Calculations on a sheet of Ba3CaBi4S8F4 with DFT (r2SCAN) (remark: doubtful: the cell and its end members may not have kept one structure) yield an energy of mixing from CaBiS2F and BaBiS2F as such sheets of 9.140 meV/atom.

Calculations on a two-dimensional crystal of BaCa3Bi4S8F4 with DFT (r2SCAN) (remark: doubtful: the cell and its end members may not have kept one structure) yield an energy of mixing from CaBiS2F and BaBiS2F as such sheets of 13.05 meV/atom.